{"formula": "molybdenite (molybdenum disulphide)", "sg": "P6_3/mmc, No. 194", "case": "(N_S–V_S) defect complex, 2H polytype, at the measured lattice, charge +1, C3v symmetry, local vibrational mode: the 2nd highest of 2", "xc": "HSE06", "remark": "the structure may be metastable in r2SCAN; may lie within the host's longitudinal optical band", "harmonic vibrational frequency [cm⁻¹]": 491}
{"formula": "the gas-phase protolysis CuCl + N2H4 → Cu(NH2NH) + HCl", "xc": "ωB97X-D3(BJ)", "molar reaction entropy Δ_rS at T = 298 K and p = 1 bar [J/(mol K)]": 3.4, "ΔZPE of reaction [kJ/mol]": -14.3}
{"formula": "removal of one bromine atom from an isolated CClBr2I molecule to leave CClBrI", "xc": "B2GP-PLYP-D3(BJ)//ωB97X-D3(BJ)", "remark": "not checked against measurements", "energy required to break the bond at T = 0 K [eV]": 2.21}
{"formula": "the gas-phase oxidative addition RhCl(PF3)2 + H2 → RhH2Cl(PF3)2", "xc": "transition-state theory with Eckart tunneling on CCSD(T)//ωB97X-D3(BJ)", "remark": "the same calculation in ωB97M-V missed its lab check on rates; in ωB97M-V at 300 °C it's limited by collisions, so only an upper bound; overstated, as the saddle lies below the reactants; may be far slower at low pressure; its basis overbinds saddles with such heavy atoms, so the barrier is probably too low", "log10 of the high-pressure-limit rate constant (cm³ molecule⁻¹ s⁻¹) at 100 °C": -8.8, "log10 of the high-pressure-limit rate constant (cm³ molecule⁻¹ s⁻¹) at 200 °C": -8.9, "log10 of the high-pressure-limit rate constant (cm³ molecule⁻¹ s⁻¹) at 300 °C": -9.1, "log10 of the high-pressure-limit rate constant (cm³ molecule⁻¹ s⁻¹) at 400 °C": -9.4}
{"formula": "monoclinic hafnia", "case": "Al_Hf center, defect charge -1, concentration 1e20 cm⁻³, carrier-phonon scattering not included", "xc": "r2SCAN + T-matrix and Boltzmann transport", "remark": "this method missed its lab check on dopants that give free carriers; the defect's scattering is probably a little low; the host's anharmonic force constants fit less well than usual", "⟨τ_ph-def⁻¹⟩ at 1.5 THz (IFC perturbation only) [ns⁻¹]": 4.0, "⟨τ_ph-def⁻¹⟩ at 2 THz (IFC perturbation only) [ns⁻¹]": 28, "⟨τ_ph-def⁻¹⟩ at 3 THz (IFC perturbation only) [ns⁻¹]": 85, "⟨τ_ph-def⁻¹⟩ at 4 THz (IFC perturbation only) [ns⁻¹]": 66, "⟨τ_ph-def⁻¹⟩ at 6 THz (IFC perturbation only) [ns⁻¹]": 69, "⟨τ_ph-def⁻¹⟩ at 8 THz (IFC perturbation only) [ns⁻¹]": 87}
{"formula": "wurtzite AlN", "sg": "P63mc", "case": "interstitial Fe, charge +1, 3 unpaired electrons, no free-carrier scattering, 1e20 defects/cm³, averaged over directions", "xc": "PBEsol (partly with r2SCAN force constants) + T-matrix and Boltzmann transport", "remark": "the same calculation in r2SCAN missed its lab check on dopants that give free carriers; the defect's scattering is probably a little low; leaves out scattering by the defect's spin or reorientation", "lattice thermal conductivity suppression (1 − κ_L/κ_L,0) at room temperature [%]": 58, "thermal resistivity increment ΔW (300 K) [m K/kW]": 4.5}
{"formula": "clean wurtzite ZnO(10-10) surface", "case": "etch step HCl(g) → Cl (on 1 Zn) + H (on 1 O) (HCl splitting its H-Cl bond, starting over Zn and O), computational cell spanning 1.34 nm² in the surface plane", "xc": "HSE06-D3(BJ)//r2SCAN+rVV10", "theoretical thin-slab energy gap before the reaction step, taking surface states into account [eV]": 2.51, "slab valence band maximum (VBM) including surface states, relative to vacuum, before reaction [eV]": -6.72, "lowest unoccupied orbital energy of the initial slab on the absolute vacuum scale [eV]": -4.21, "theoretical thin-slab energy gap with the products still on the surface, taking surface states into account [eV]": 2.54}
{"formula": "gas-phase reaction P(NEtMe)3 → PH(NEtMe)2 + MeN=CHMe", "xc": "transition-state theory on CCSD(T)//PBE0-D3(BJ)", "remark": "not checked against measurements", "log10 k_uni (s⁻¹) in the high-pressure limit at 200 °C": -16.6, "log10 k_uni (s⁻¹) in the high-pressure limit at 300 °C": -11.3, "log10 k_uni (s⁻¹) in the high-pressure limit at 400 °C": -7.6}
{"formula": "amorphous InGaZnO4 (cooled at 3 K/ps)", "case": "O atom (bonded to 1 In, 1 Ga and 2 Zn; to 1 In, 1 Ga and 1 Zn without the defect; 3.11 Å from the defect) at an O vacancy holding two H (charge 0; as two H on metals; the missing O was bonded to 1 In, 1 Ga and 1 Zn; nearest metals Zn at 2.1 Å, In at 2.1 Å, Zn at 2.7 Å, Ga at 3.0 Å and Ga at 3.1 Å)", "xc": "r2SCAN", "remark": "such values missed their lab check; a learned potential made the glass", "electric quadrupole coupling constant C_Q of the O-17 nucleus [MHz]": 4.10, "η (EFG)": 0.47}
{"formula": "Si–N bond cleavage in the silicon nitride cluster model SiF3-N(SiH3)2 by HF with acetic acid in aqueous solution", "case": "microsolvated by 3 additional H2O, c(preassociated etchant) = 1 mol/L, associative path", "xc": "B3LYP-D4/C-PCM", "remark": "this method missed its lab check; ωB97M-V's Si-N barriers are far below those from measured etch rates", "ΔG at 25 °C from the lower to the upper of the two points defining the ωB97M-V barrier [kJ/mol]": 36.2}
{"formula": "beta-Ga2O3 (C2/m) containing 1.6×10²¹ iodine atoms per cubic centimeter in place of 2.78% of its oxygen atoms", "case": "periodic array of neutral dopants, site beside 3 Ga (1 of them tetrahedral), at the undoped r2SCAN lattice, no spin-orbit coupling", "xc": "TASK on r2SCAN geometries", "remark": "not checked against measurements; forms that distort the whole host were lower; the valence band edge is ill-defined", "theoretical mean energy of the second-lowest impurity band in the gap (above the valence band edge) [eV]": 0.81, "theoretical bottom of the second-lowest impurity band in the gap (above the valence band edge) [eV]": 0.70, "theoretical top of the second-lowest impurity band in the gap (above the valence band edge) [eV]": 0.92, "filling of the second-lowest impurity band in the gap [%]": 100, "share on I of the second-lowest impurity band in the gap [%]": 42, "share on I's neighbors of the second-lowest impurity band in the gap [%]": 1}
{"formula": "MeOH adsorbed on Si0.5Ge0.5(100), with OH on each dimer's Si and H on its Ge, on alternate sides of the row", "case": "non-dissociative adsorption, θ = 0.82 nm⁻²", "xc": "rev-vdW-DF2//r2SCAN+rVV10", "remark": "not checked against measurements; one random arrangement of the alloy", "adsorption energy (negative if bound) [eV]": -0.69}